Simulation summary

Task: estimate the r2SCAN result for a (101)-oriented surface of ZnGdAsO (space group P4/nmm, No. 129) (outermost layer Gd, subsurface ZnO).
Answer: filled surface-state level above E_v 0.12 eV and direction-averaged surface stress (tensile positive) 0.5 N/m

Task: estimate the r2SCAN result for a (201)-oriented surface of melilite-type Be2Pr2GeO7 (outermost layer 2 O, subsurface O) (remark: 4f levels left out).
Answer: filled surface-state level above E_v 0.37 eV, E_CBM − E_SS (lowest unoccupied surface state) 0.50 eV and direction-averaged surface stress (tensile positive) 1.4 N/m

Task: estimate the r2SCAN result for a (100)-oriented surface of Na4P4O8N4H4·2H2O (space group C2/c, No. 15) (outermost layer half a layer of Na2H2, subsurface O).
Answer: filled surface-state level above E_v 0.15 eV and direction-averaged surface stress (tensile positive) 0.5 N/m

Q: What does r2SCAN give for a (001)-oriented surface of gallium orthovanadate (space group C2/m, No. 12) (outermost layer 2 O, subsurface GaO)?
A: The filled surface-state level above E_v is 0.12 eV and the direction-averaged surface stress (tensile positive) is 3.9 N/m.